Computed values

Calculations on LiInSi2O6 pyroxene with r2SCAN shifted to the HSE06 gap yield an energy at which direct absorption first reaches 1 per micrometre of 5.93 eV, a calculated onset energy in excess of the band gap E_g of 0.24 eV, an energy at which direct absorption first reaches 10 per micrometre of 7.09 eV, an optical absorption coefficient for vertical transitions at a wavelength of 589 nm of 0.00 per μm and an ideal solar cell efficiency for a 0.5 μm thick absorber with direct absorption only of 0.0 %.
Calculations on K3Bi2(PO4)3 (space group C2/c) with r2SCAN shifted to the HSE06 gap yield an energy at which direct absorption first reaches 1 per micrometre of 5.39 eV, a calculated onset energy in excess of the band gap E_g of 0.05 eV, an energy at which direct absorption first reaches 10 per micrometre of 5.78 eV, an optical absorption coefficient for vertical transitions at a wavelength of 589 nm of 0.00 per μm and an ideal solar cell efficiency for a 0.5 μm thick absorber with direct absorption only of 0.0 %.
Calculations on C19H17ClO2 (space group P-1) with r2SCAN+rVV10 shifted to the HSE06 gap yield an energy at which direct absorption first reaches 1 per micrometre of 3.97 eV, a calculated onset energy in excess of the band gap E_g of 0.06 eV, an energy at which direct absorption first reaches 10 per micrometre of 4.01 eV, an optical absorption coefficient for vertical transitions at a wavelength of 589 nm of 0.00 per μm and an ideal solar cell efficiency for a 0.5 μm thick absorber with direct absorption only of 0.0 %.
Calculations on C12H19NO7 (space group P2_1) with r2SCAN+rVV10 shifted to the HSE06 gap yield an energy at which direct absorption first reaches 1 per micrometre of 6.11 eV, a calculated onset energy in excess of the band gap E_g of 0.01 eV, an energy at which direct absorption first reaches 10 per micrometre of 6.43 eV, an optical absorption coefficient for vertical transitions at a wavelength of 589 nm of 0.00 per μm and an ideal solar cell efficiency for a 0.5 μm thick absorber with direct absorption only of 0.0 %.
Calculations on NaAuO2 (space group Cmcm) with r2SCAN shifted to the HSE06 gap yield an energy at which direct absorption first reaches 1 per micrometre of 3.80 eV, a calculated onset energy in excess of the band gap E_g of 0.99 eV, an energy at which direct absorption first reaches 10 per micrometre of 4.19 eV, an optical absorption coefficient for vertical transitions at a wavelength of 589 nm of 0.00 per μm and an ideal solar cell efficiency for a 0.5 μm thick absorber with direct absorption only of 0.4 %.
Calculations on Cu1 F6 Fr1 Ga1 (space group Imma) with r2SCAN shifted to the HSE06 gap yield an energy at which direct absorption first reaches 1 per micrometre of 4.67 eV, a calculated onset energy in excess of the band gap E_g of 0.15 eV, an energy at which direct absorption first reaches 10 per micrometre of 6.20 eV, an optical absorption coefficient for vertical transitions at a wavelength of 589 nm of 0.00 per μm and an ideal solar cell efficiency for a 0.5 μm thick absorber with direct absorption only of 0.0 %.
Calculations on Ba2 Cl1 Mn1 O7 Si2 (space group P4bm) with r2SCAN+U shifted to the HSE06 gap yield an energy at which direct absorption first reaches 1 per micrometre of 4.37 eV, a calculated onset energy in excess of the band gap E_g of 0.26 eV, an energy at which direct absorption first reaches 10 per micrometre of 5.17 eV, an optical absorption coefficient for vertical transitions at a wavelength of 589 nm of 0.00 per μm and an ideal solar cell efficiency for a 0.5 μm thick absorber with direct absorption only of 0.0 %.
With r2SCAN shifted to the HSE06 gap, we obtain for Li1 Na3 O6 Te1 Zn1 (space group C2) an energy at which direct absorption first reaches 1 per micrometre of 5.14 eV, a calculated onset energy in excess of the band gap E_g of 0.84 eV, an energy at which direct absorption first reaches 10 per micrometre of 5.52 eV, an optical absorption coefficient for vertical transitions at a wavelength of 589 nm of 0.00 per μm and an ideal solar cell efficiency for a 0.5 μm thick absorber with direct absorption only of 0.0 %.
With r2SCAN+rVV10 shifted to the HSE06 gap, we obtain for H6 Se1 Si2 (space group P4_32_12) an energy at which direct absorption first reaches 1 per micrometre of 4.96 eV, a calculated onset energy in excess of the band gap E_g of 0.14 eV, an energy at which direct absorption first reaches 10 per micrometre of 5.20 eV, an optical absorption coefficient for vertical transitions at a wavelength of 589 nm of 0.00 per μm and an ideal solar cell efficiency for a 0.5 μm thick absorber with direct absorption only of 0.0 %.
Calculations on C10H12Cl4CoN2 (space group P-1) with r2SCAN+rVV10 shifted to the HSE06 gap yield an energy at which direct absorption first reaches 1 per micrometre of 3.77 eV, a calculated onset energy in excess of the band gap E_g of 0.12 eV, an energy at which direct absorption first reaches 10 per micrometre of 5.70 eV, an optical absorption coefficient for vertical transitions at a wavelength of 589 nm of 0.00 per μm and an ideal solar cell efficiency for a 0.5 μm thick absorber with direct absorption only of 0.3 %.
Calculations on RbNdP4O12 (space group P21/c) with r2SCAN shifted to the HSE06 gap (remark: 4f levels left out) yield an energy at which direct absorption first reaches 1 per micrometre of 7.96 eV, a calculated onset energy in excess of the band gap E_g of 0.48 eV, an energy at which direct absorption first reaches 10 per micrometre of 8.28 eV, an optical absorption coefficient for vertical transitions at a wavelength of 589 nm of 0.00 per μm and an ideal solar cell efficiency for a 0.5 μm thick absorber with direct absorption only of 0.0 %.
With r2SCAN+U shifted to the HSE06 gap, we obtain for Al1 Ca3 Fe1 Hf2 O12 Si1 (space group I-42d) an energy at which direct absorption first reaches 1 per micrometre of 4.60 eV, a calculated onset energy in excess of the band gap E_g of 0.12 eV, an energy at which direct absorption first reaches 10 per micrometre of 5.16 eV, an optical absorption coefficient for vertical transitions at a wavelength of 589 nm of 0.00 per μm and an ideal solar cell efficiency for a 0.5 μm thick absorber with direct absorption only of 0.0 %.
With r2SCAN+rVV10 shifted to the HSE06 gap, we obtain for C12H8O14Sr2 (space group P-1) an energy at which direct absorption first reaches 1 per micrometre of 3.92 eV, a calculated onset energy in excess of the band gap E_g of 0.03 eV, an energy at which direct absorption first reaches 10 per micrometre of 4.05 eV, an optical absorption coefficient for vertical transitions at a wavelength of 589 nm of 0.00 per μm and an ideal solar cell efficiency for a 0.5 μm thick absorber with direct absorption only of 0.1 %.
With r2SCAN shifted to the HSE06 gap, we obtain for Bi1 Mg2 O6 P1 (space group Cmcm) an energy at which direct absorption first reaches 1 per micrometre of 5.08 eV, a calculated onset energy in excess of the band gap E_g of 0.01 eV, an energy at which direct absorption first reaches 10 per micrometre of 6.36 eV, an optical absorption coefficient for vertical transitions at a wavelength of 589 nm of 0.00 per μm and an ideal solar cell efficiency for a 0.5 μm thick absorber with direct absorption only of 0.0 %.
With r2SCAN shifted to the HSE06 gap with spin–orbit coupling, we obtain for KTlAl2Cl8 (space group R-3) an energy at which direct absorption first reaches 1 per micrometre of 5.98 eV, a calculated onset energy in excess of the band gap E_g of 0.05 eV, an energy at which direct absorption first reaches 10 per micrometre of 5.98 eV, an optical absorption coefficient for vertical transitions at a wavelength of 589 nm of 0.00 per μm and an ideal solar cell efficiency for a 0.5 μm thick absorber with direct absorption only of 0.0 %.
With r2SCAN shifted to the HSE06 gap, we obtain for As1 Ge1 Na1 O5 (space group C2/c) an energy at which direct absorption first reaches 1 per micrometre of 4.41 eV, a calculated onset energy in excess of the band gap E_g of 0.56 eV, an energy at which direct absorption first reaches 10 per micrometre of 5.08 eV, an optical absorption coefficient for vertical transitions at a wavelength of 589 nm of 0.00 per μm and an ideal solar cell efficiency for a 0.5 μm thick absorber with direct absorption only of 0.0 %.
With r2SCAN shifted to the HSE06 gap, we obtain for Mg1 O6 Sr2 W1 (space group C2/m) an energy at which direct absorption first reaches 1 per micrometre of 4.73 eV, a calculated onset energy in excess of the band gap E_g of 0.25 eV, an energy at which direct absorption first reaches 10 per micrometre of 5.07 eV, an optical absorption coefficient for vertical transitions at a wavelength of 589 nm of 0.00 per μm and an ideal solar cell efficiency for a 0.5 μm thick absorber with direct absorption only of 0.0 %.
Calculations on Ag3SbBr2F6 (space group C2/m) with r2SCAN shifted to the HSE06 gap yield an energy at which direct absorption first reaches 1 per micrometre of 3.74 eV, a calculated onset energy in excess of the band gap E_g of 0.98 eV, an energy at which direct absorption first reaches 10 per micrometre of 4.36 eV, an optical absorption coefficient for vertical transitions at a wavelength of 589 nm of 0.00 per μm and an ideal solar cell efficiency for a 0.5 μm thick absorber with direct absorption only of 1.2 %.
With r2SCAN shifted to the HSE06 gap, we obtain for Ra(OH)2·H2O (space group P21/m) an energy at which direct absorption first reaches 1 per micrometre of 5.69 eV, a calculated onset energy in excess of the band gap E_g of 0.05 eV, an energy at which direct absorption first reaches 10 per micrometre of 6.79 eV, an optical absorption coefficient for vertical transitions at a wavelength of 589 nm of 0.00 per μm and an ideal solar cell efficiency for a 0.5 μm thick absorber with direct absorption only of 0.0 %.
Calculations on Na2(HPO3F)2·5H2O (space group C2/c) with r2SCAN+rVV10 shifted to the HSE06 gap yield an energy at which direct absorption first reaches 1 per micrometre of 7.67 eV, a calculated onset energy in excess of the band gap E_g of 0.35 eV, an energy at which direct absorption first reaches 10 per micrometre of 9.29 eV, an optical absorption coefficient for vertical transitions at a wavelength of 589 nm of 0.00 per μm and an ideal solar cell efficiency for a 0.5 μm thick absorber with direct absorption only of 0.0 %.
Calculations on C4H18Cl2CuN10O2 (space group P-1) with r2SCAN+rVV10 shifted to the HSE06 gap yield an energy at which direct absorption first reaches 1 per micrometre of 6.16 eV, a calculated onset energy in excess of the band gap E_g of 1.79 eV, an energy at which direct absorption first reaches 10 per micrometre of 7.24 eV, an optical absorption coefficient for vertical transitions at a wavelength of 589 nm of 0.00 per μm and an ideal solar cell efficiency for a 0.5 μm thick absorber with direct absorption only of 0.0 %.
With r2SCAN+U shifted to the HSE06 gap, we obtain for B6 Mn1 O18 Sr6 Y1 (space group P-1) an energy at which direct absorption first reaches 1 per micrometre of 3.87 eV, a calculated onset energy in excess of the band gap E_g of 0.85 eV, an energy at which direct absorption first reaches 10 per micrometre of 4.05 eV, an optical absorption coefficient for vertical transitions at a wavelength of 589 nm of 0.00 per μm and an ideal solar cell efficiency for a 0.5 μm thick absorber with direct absorption only of 0.2 %.
Calculations on C11H10O4 (space group P-1) with r2SCAN+rVV10 shifted to the HSE06 gap yield an energy at which direct absorption first reaches 1 per micrometre of 3.66 eV, a calculated onset energy in excess of the band gap E_g of 0.07 eV, an energy at which direct absorption first reaches 10 per micrometre of 3.66 eV, an optical absorption coefficient for vertical transitions at a wavelength of 589 nm of 0.00 per μm and an ideal solar cell efficiency for a 0.5 μm thick absorber with direct absorption only of 0.6 %.
Calculations on F4 Fe1 Mn1 (space group P2_1/c) with r2SCAN+U shifted to the HSE06 gap yield an energy at which direct absorption first reaches 1 per micrometre of 5.21 eV, a calculated onset energy in excess of the band gap E_g of 1.64 eV, an energy at which direct absorption first reaches 10 per micrometre of 6.46 eV, an optical absorption coefficient for vertical transitions at a wavelength of 589 nm of 0.00 per μm and an ideal solar cell efficiency for a 0.5 μm thick absorber with direct absorption only of 0.0 %.
With r2SCAN shifted to the HSE06 gap, we obtain for Ag1 B1 F6 Rb2 (space group P1) an energy at which direct absorption first reaches 1 per micrometre of 5.68 eV, a calculated onset energy in excess of the band gap E_g of 0.66 eV, an energy at which direct absorption first reaches 10 per micrometre of 7.65 eV, an optical absorption coefficient for vertical transitions at a wavelength of 589 nm of 0.00 per μm and an ideal solar cell efficiency for a 0.5 μm thick absorber with direct absorption only of 0.0 %.
With r2SCAN+rVV10 shifted to the HSE06 gap, we obtain for Al1 As3 Cl4 S5 (space group P2_1/m) an energy at which direct absorption first reaches 1 per micrometre of 3.43 eV, a calculated onset energy in excess of the band gap E_g of 0.30 eV, an energy at which direct absorption first reaches 10 per micrometre of 3.76 eV, an optical absorption coefficient for vertical transitions at a wavelength of 589 nm of 0.00 per μm and an ideal solar cell efficiency for a 0.5 μm thick absorber with direct absorption only of 1.7 %.
With r2SCAN+rVV10 shifted to the HSE06 gap, we obtain for C16H24Mn2N2O10 (space group P-1) an energy at which direct absorption first reaches 1 per micrometre of 4.63 eV, a calculated onset energy in excess of the band gap E_g of 0.18 eV, an energy at which direct absorption first reaches 10 per micrometre of 6.29 eV, an optical absorption coefficient for vertical transitions at a wavelength of 589 nm of 0.00 per μm and an ideal solar cell efficiency for a 0.5 μm thick absorber with direct absorption only of 0.0 %.
With r2SCAN shifted to the HSE06 gap, we obtain for Cs2LiH3 (space group Cmcm) an energy at which direct absorption first reaches 1 per micrometre of 4.08 eV, a calculated onset energy in excess of the band gap E_g of 0.06 eV, an energy at which direct absorption first reaches 10 per micrometre of 4.25 eV, an optical absorption coefficient for vertical transitions at a wavelength of 589 nm of 0.00 per μm and an ideal solar cell efficiency for a 0.5 μm thick absorber with direct absorption only of 0.0 %.
With r2SCAN shifted to the HSE06 gap, we obtain for Na2MgScF7 (space group Imma) an energy at which direct absorption first reaches 1 per micrometre of 8.85 eV, a calculated onset energy in excess of the band gap E_g of 0.18 eV, an energy at which direct absorption first reaches 10 per micrometre of 9.53 eV, an optical absorption coefficient for vertical transitions at a wavelength of 589 nm of 0.00 per μm and an ideal solar cell efficiency for a 0.5 μm thick absorber with direct absorption only of 0.0 %.
Calculations on Mg2 O3 Zn1 (space group Cmc2_1) with r2SCAN shifted to the HSE06 gap yield an energy at which direct absorption first reaches 1 per micrometre of 4.34 eV, a calculated onset energy in excess of the band gap E_g of 0.04 eV, an energy at which direct absorption first reaches 10 per micrometre of 4.94 eV, an optical absorption coefficient for vertical transitions at a wavelength of 589 nm of 0.00 per μm and an ideal solar cell efficiency for a 0.5 μm thick absorber with direct absorption only of 0.0 %.
Calculations on Sr3YCoO6 (space group R-3c) with r2SCAN+U shifted to the HSE06 gap yield an energy at which direct absorption first reaches 1 per micrometre of 4.55 eV, a calculated onset energy in excess of the band gap E_g of 0.22 eV, an energy at which direct absorption first reaches 10 per micrometre of 4.79 eV, an optical absorption coefficient for vertical transitions at a wavelength of 589 nm of 0.00 per μm and an ideal solar cell efficiency for a 0.5 μm thick absorber with direct absorption only of 0.0 %.
With r2SCAN+rVV10 shifted to the HSE06 gap, we obtain for C11H13F3O7 (space group P2_1) an energy at which direct absorption first reaches 1 per micrometre of 7.08 eV, a calculated onset energy in excess of the band gap E_g of 0.16 eV, an energy at which direct absorption first reaches 10 per micrometre of 7.78 eV, an optical absorption coefficient for vertical transitions at a wavelength of 589 nm of 0.00 per μm and an ideal solar cell efficiency for a 0.5 μm thick absorber with direct absorption only of 0.0 %.